Simulation summary

## trigonal Be1 Se1 Te2 Zn2 [P3m1]
DFT-r2SCAN results
lowest optical phonon frequency at Γ (imaginary shown as negative): 43.94 cm^-1

## orthorhombic Re1 Ta1 Te4 [Amm2]
optB88-vdW results
density of states within about 0.4 eV of the Fermi energy: 0.693 states/eV per atom

## tetragonal Fe1 N1 Ti1 [P4/nmm], up-down-up-down spin configuration
DFT-HSE06 results
net spin moment: 0.0 Bohr magnetons per atom

## tetragonal Rh3 Ru4 [I4/mmm]
DFT-r2SCAN results
density of states within about 0.2 eV of the Fermi energy: 1.049 states/eV per atom

## hexagonal Se1 Sn1 [P63/mmc], lattice parameters set to SnS values
rSCAN results
density of states within about 0.2 eV of the Fermi energy: 0.201 states/eV per atom
average electron speed at the Fermi level: 7.257 10⁵ m/s

## Mg2GaSbN4 [Pmc21]
PET-MAD-S 1.6 (machine-learned potential) results
atomic volume: 13 Å^3/atom

## trigonal Se6 Ta1 Ti1 Zr1 [P3m1]
BEEF-vdW results
theoretical electronic band gap: 0.0 eV

## monoclinic Al1 Co1 Na2 O4 [P2/m]
DFT-PBEsol results
electron effective mass m*: 0.99 mₑ

## orthorhombic Al4 As3 Ga4 P5 [Pmm2]
BLYP results
remark: doubtful
electron effective mass m*: 0.19 mₑ

## monoclinic La2 O6 Sc1 Y1 [P21/c], (001) in-plane biaxial strain of -0.8%
DFT-HSE06 results
theoretical min. direct gap: 6.248 eV
energy difference ΔE with respect to the unstrained lattice: 1.747 meV/atom
mean in-plane stress σ_∥ (positive = tensile): -2.289 GPa

## Ta6FeP2 [P-62m]
DFT-PBEsol results
theoretical electronic band gap: 0.0 eV

## trigonal Ba3 Nb2 O9 Ti1 [P-3m1]
MS-B86bl results
theoretical electronic band gap: 0.0 eV

## orthorhombic Cd2 Pb2 S3 Se1 [Pmm2]
DFT-HSE06 results
E_f: -0.5 eV/atom

## orthorhombic Cs4 Mg2 Si1 Sn1 [Amm2]
DFT-r2SCAN results
atomic volume: 45 Å^3/atom

## tetragonal Ba7 Bi2 Fe1 O2 [I4/mmm]
DFT-r2SCAN results
remark: doubtful: two programs disagree under PBEsol
cell parameter along the c axis: 29.42 Å

## MgZn2Hg2Te5 [Cm]
DFT-PBEsol results
theoretical electronic band gap: 0.5 eV

## trigonal Cu5 In2 Sn2 [P-3m1], under 0.5 GPa pressure
SG4 results
remark: doubtful: the average over energy may be far from the value at the Fermi level itself, and can even change the other way
density of states within about 0.2 eV of the Fermi energy: 0.361 states/eV per atom

## V7Mo2 [C2/m], at 2 GPa
DFT-PBEsol results
density of states within about 0.2 eV of the Fermi energy: 1.317 states/eV per atom

## Rb2TaNbO6 [Imm2], +1.12% shear strain between [010] and [100]
DD-RSH-CAM results
theoretical electronic band gap: 4.8 eV

## orthorhombic Ba2 Lu2 S5 [Ima2]
BLYP results
remark: doubtful: it includes the strain energy of another functional's geometry
E_f: -2.3 eV/atom

## tetragonal Ga1 Hf1 Nb1 Ti1 [P4mm]
DFT-HSE06 results
K_0: 125 GPa

## orthorhombic Ge1 Hf1 Pt1 [Pnma], (010) in-plane biaxial strain of +0.5%
DFT-r2SCAN results
atomic volume: 17 Å^3/atom

## cubic K2TeBr6, uniaxial [001] strain of -2%
DFT-HSE06 results
theoretical min. direct gap: 2.871 eV
hole eff. mass (directional harmonic avg.): 1.334 mₑ
energy difference ΔE with respect to the unstrained lattice: 0.477 meV/atom
uniaxial stress σ (positive in tension): -0.213 GPa

## monoclinic P1 Se5 Zr4 [C2/m], (001) in-plane biaxial strain of +2.4%
BEEF-vdW results
density of states within about 0.2 eV of the Fermi energy: 0.399 states/eV per atom

## monoclinic Ag1 Ga1 Hg2 S1 Se3 [Cm]
GW (G0W0@HSE06) results
theoretical min. direct gap: 0.714 eV

## C15b MgYNi4, uniaxial [110] strain of -2%
DFT-r2SCAN results
mass per unit volume: 6.970 g/cm³
⟨d_NN⟩: 2.548 Å
minimum first-shell distance around Mg: 2.827 Å
longest Mg bond length in the first coordination shell: 3.008 Å
mean strain normal to the load axis: 0.597 %

## rhombohedral H4 In4 K1 Rb3 Sb4 [R3m]
r²SCAN+rVV10 results
theoretical electronic band gap: 1.1 eV

## monoclinic Ag1 Bi1 Cu1 K4 Sb1 [Cm], uniaxial [001] strain of +1%
EV93 results
electron effective mass m*: 0.36 mₑ

## Y4SnBiS2 [P2/m]
DFT-r2SCAN results
density of states within about 0.2 eV of the Fermi energy: 0.317 states/eV per atom
G_Hill: 41.67 GPa
modulus of elasticity (Hill average): 104.0 GPa
Poisson's ratio (Voigt–Reuss–Hill average): 0.248
v_L (polycrystal): 4.562 km s⁻¹
S-wave velocity of the polycrystalline material: 2.641 km s⁻¹

## rhombohedral Ag3 Bi2 K1 Rb2 [R-3m]
DFT-r2SCAN results
atomic volume: 34 Å^3/atom

## TiPt8 [I4/mmm]
DFT-r2SCAN results
density of states within about 0.2 eV of the Fermi energy: 0.888 states/eV per atom

## γ-Ti3O5 [C2/c], -1.2% uniaxial strain along [100]
PBEsol+DMFT results
maximum dynamically screened moment of a d shell in the paramagnetic state: 0.533 μB
maximum instantaneous local moment of a d shell: 1.372 μB
quasiparticle mass enhancement: 1.627